formula & symmetry & case & functional & remark & result \\
\hline
monoclinic Mo3O12W & Pm & (001) plane strained biaxially by +1.5%, remaining dimensions unchanged & DFT-LDA & - & computed band gap 1.5 eV \\
monoclinic N4Si2Zr & Pm & uniaxial [010] strain of -2.4% & GFN1-xTB (tight binding) & doubtful & electron effective mass 3.85 m_e \\
CaZnNI & R3m & - & r2SCAN meta-GGA & - & volume 20 Å³/atom \\
ScAuZn & Cmcm & - & DFT (PBE) & - & computed band gap 0.0 eV \\
defect chalcopyrite zinc thiogallate & I-4 & - & DFT (PBEsol) & - & computed band gap 2.1 eV \\
monoclinic Ge2O8SiZr & C2 & (001) plane strained biaxially by +3%, remaining dimensions unchanged & DFT (PBE) & - & energy relative to the unstrained cell 2.509 meV/atom; mean in-plane stress, positive in tension 0.769 GPa \\
Mg2ZnO3 & P-3m1 & -2% uniaxial strain along [0001] & DFT (PBEsol) & - & mean transverse strain 0.447 % \\
MoRu & P4/mmm & - & RPBE & - & lowest optical phonon at the zone centre (negative if imaginary) 146.5 cm⁻¹ \\
trigonal Al2PSb & P3m1 & at a pressure of 3 GPa & PET-MAD-S 1.6 (machine-learned potential) & - & volume 24 Å³/atom \\
hexagonal GeSi & P-6m2 & - & PET-OMat-S (machine-learned potential) & - & volume 22 Å³/atom \\
NaLi7O4 & Cm & -0.5% biaxial strain in the (010) plane & DFT (PBEsol) & doubtful & hole mass (harmonic mean over directions) 1.861 m_e \\
monoclinic NiPd4Pt3Si8 & Pm & uniaxial [100] strain of +1.5% & DFT-LDA & - & volume 14 Å³/atom \\